transition-state theory on HSE06-D3(BJ)//r2SCAN+rVV10 predicts that MoO2Cl2 adsorbed on a full inhibitor layer of CF3C2H4SH (bound by CF3C2H4SH + OH* → C3H4SF3* + H2O; 2.7 per nm²) on a-Al2O3 with a surface OH coverage of 7.2 per nm² (1.11 nm² supercell) (remark: not checked against measurements; one patch of a glass that a learned potential made; the slab has a lower form; with estimated vibrations) has a Arrhenius activation energy of molecular desorption (400 °C) of 1.34 eV, a log10 of the rate constant of molecular desorption in s⁻¹ (250 °C) of 4.3, a log10 of the rate constant of molecular desorption in s⁻¹ (400 °C) of 7.2 and a log10 of the rate constant of molecular desorption in s⁻¹ (550 °C) of 9.0.